Q: What does r2SCAN+rVV10 give for NaAg$_{2}$Bi$_{3}$ZrS$_{8}$ (C2/m, #12) (remark: doubtful)?
A: The conduction-band effective mass is 0.25 mₑ.

Task: estimate the HSE06+D3 result for Ag$_{2}$CdP$_{2}$S$_{6}$ (C2/c, #15).
Answer: conduction-band effective mass 0.28 mₑ

Task: estimate the r2SCAN+D3(BJ) result for LiH$_{3}$SO (C2/m, #12).
Answer: conduction-band effective mass 0.51 mₑ

Q: What does HISS give for potassium sodium palladium sulfide (KNaPdS$_{2}$) (Cmc2$_{1}$, #36)?
A: The conduction-band effective mass is 0.72 mₑ.